Computed values

r2SCAN+rVV10 gives MgSO3·5H2O (space group P1) (species: H2O, start: crystal) (remark: the crystal is unstable) an average energy required to remove all H2O of 0.61 eV per molecule.

DFT-r2SCAN gives orthorhombic LuBS3 (space group Pna21) an atomic volume of 18.5 Å³/atom.

r2SCAN+U gives tetragonal KCrF4 (space group P4/mbm) an atomic volume of 14.3 Å³/atom.

DFT-PBE gives trigonal LiCrS2 (space group P-3m1) a density of 3.27 g cm⁻³, an E_hull (compound itself excluded from the hull) of -59 meV per atom and a cohesive energy Ec of 3.99 eV per atom. As measured, it has a density of 3.26 g/cm³ (ordered NiAs type, X-ray density, X-ray diffraction).

DFT-r2SCAN gives La2CoO2S2 (space group P42/nmc) a max. atomic moment of 2.23 Bohr magnetons, a saturation magnetization of 0.00 T and an energetic preference for ferromagnetism over the lowest-lying alternative ordering of -104 meV per magnetic atom.

DFT-r2SCAN gives orthorhombic Li5OCl3 (space group Cmcm) (non-spin-polarized) a density of 2.02 g cm⁻³ and a cohesive energy Ec of 3.63 eV per atom.

r2SCAN+D4 gives triclinic S2O3Br3 (space group P1) a density of 2.74 g cm⁻³.

DFT-r2SCAN predicts that LiFe2SbO6 (space group Pmn21) has a density of 5.24 g cm⁻³, an E_hull (compound itself excluded from the hull) of 28 meV per atom and a cohesive energy Ec of 4.79 eV per atom.

DFT-r2SCAN gives rhombohedral Ba3Sb4O13 (space group R3m) a density of 6.11 g cm⁻³, an E_hull (compound itself excluded from the hull) of 157 meV per atom and a cohesive energy Ec of 4.68 eV per atom.

DFT-r2SCAN gives orthorhombic Cu5Pd2O8 (space group Immm) a max. atomic moment of 0.64 Bohr magnetons, a saturation magnetization of 0.06 T, a magnitude of the spin polarization at the Fermi level of 85 % and an energetic preference for ferromagnetism over the lowest-lying alternative ordering of -23 meV per magnetic atom.

DFT-PBE gives tetragonal CsZnSbTe (space group P4/nmm) an atomic volume of 37.9 Å³/atom.

r2SCAN+rVV10 with independent particles and HSE06's gap, at long wavelengths gives rhombohedral Tl2AgGaF6 (space group R-3) (gap: HSE06, wavelength: 589, thickness: 500) an independent-particle refractive index in the long-wavelength limit of 1.77 and an independent-particle birefringence Δn in the long-wavelength limit of 0.021.